Computed values

As1 Ca2 K2 P1 [P4mm, #99] / HSE06 hybrid DFT / energy of mixing from KCaAs and KCaP in the P4/nmm structure: 1.637 meV/atom